First-principles data

With PBEsol on HSE06 geometries, we obtain for Hf on Al's site next to a vacancy of O in alpha-Al2O3 in R-3c (charge 0, spin 1/2, about C1 symmetry, nucleus: Al with 5 O at 1.88 to 2.02 Å, 2.91 Å from the atom with the most spin) (remark: the isotropic part lacks core polarization) an isotropic ²⁷Al hyperfine coupling a of 189 MHz and an axial ²⁷Al hyperfine coupling b (A∥ = a + 2b) of 9.52 MHz. With PBEsol on r2SCAN+rVV10 geometries, we obtain for an antipolar o-HfO2 (100) film (Pbca, freestanding, 6 cation layers thick) (both surfaces with 2 × (2 F in place of one O) per 26 Å² cell each, indexed to a 10.0 Å × 5.2 Å × 5.0 Å cell) (remark: not checked against measurements; the bare film is only metastable) an energy change from the bare film (per O replaced by 2 F, taking up HF and giving off H2O, negative if favorable) of -2.325 eV. With r2SCAN, we obtain for an O atom (bonded to 3 In and 1 Zn; 2.59 Å from the defect) at an O vacancy holding two H (charge 0; as two H on metals; the missing O was bonded to 2 In and 1 Zn; nearest metals Zn at 2.0 Å, In at 2.2 Å, In at 2.5 Å, Zn at 2.7 Å and In at 3.5 Å) in indium zinc oxide (amorphous, 5 In per 1 Zn) (remark: such values missed their lab check; a learned potential made the glass; includes a lasting rearrangement of the glass; the sign means little, as η is near 1) a quadrupole coupling C_Q of ¹⁷O of -0.69 MHz and a field-gradient asymmetry η of 0.96. With HSE06, we obtain for the Tc_Ti defect in rutile TiO2 (charge -2, spin 3/2, about Cs symmetry, nucleus: O with 2 Ti at 1.86 to 1.95 Å and 1 Tc at 2.06 Å, 2.06 Å from the atom with the most spin, mean of 2 alike) (remark: this charge is never the stable one) an isotropic ¹⁷O hyperfine coupling a of -0.76 MHz, an axial ¹⁷O hyperfine coupling b (A∥ = a + 2b) of -1.69 MHz, a quadrupole coupling eQVzz/h of ¹⁷O of -2.60 MHz, a field-gradient asymmetry η of 0.68, a net spin on the atom (in its Voronoi cell) of 0.037 electrons and a net p spin on the atom (in its PAW sphere) of 0.017 electrons. Calculations on the Zr(0001)/w-ZnO(0001)/Zr(0001) junction in short circuit (8 cation planes thick, hcp Zr strained to fit the film, single domain, at the interface that the polarization points away from) with r2SCAN+rVV10 (remark: not checked against measurements; an interface reacted) yield an areal density of contacts from the film's O to the electrode's Zr of 33.3 per nm², a shortest length of contacts from the film's O to the electrode's Zr of 2.03 Å and a mean length of contacts from the film's O to the electrode's Zr of 2.05 Å. Calculations on a C atom (bonded to 3 C, and to Mo of the surface) of intact adsorbed Pt(MeCp)Me3 on pristine Mo(110) (coverage = 0.89/nm2) with r2SCAN ΔSCF on r2SCAN+rVV10 geometries (remark: its lab check passed, but had no case like this; partly dissociated, with a bond stretched by over 18%) yield a core-level C 1s binding energy (from the Fermi level, calibrated to one measured line) of 284.69 eV. Calculations on a Ga atom (bonded to 6 O; 3.82 Å from the defect) at an O vacancy holding two H (charge +2; as one H on metal and a hydroxyl; the missing O was bonded to 3 Ga; nearest metals Ga at 1.8 Å, Ga at 1.8 Å, Ga at 2.3 Å, Ga at 2.9 Å and Ga at 3.3 Å) in amorphous Ga2O3 with LAK on r2SCAN geometries (remark: such values missed their lab check; a learned potential made the glass; the sign means little, as η is near 1) yield a quadrupole coupling C_Q of ⁷¹Ga of -12.9 MHz. With optB88-vdW//rev-vdW-DF2, we obtain for CCCH2O adsorbed on Ir(100) (remark: the same calculation in rev-vdW-DF2 missed its lab check) a formation energy (against CH4(g), H2O(g) and H2(g)) of 3.45 eV.